Computed values

We ran GGA-PBEsol on Mn substituting for Ni at the Σ5 (310)[001] symmetric tilt grain boundary in NiAl with the CsCl structure (areal solute density 1/0.78 nm⁻²) (remark: not checked against measurements) and found that its segregation energy at the most stable site, relative to a substitutional site in bulk NiAl (negative = favorable segregation) is -0.43 eV.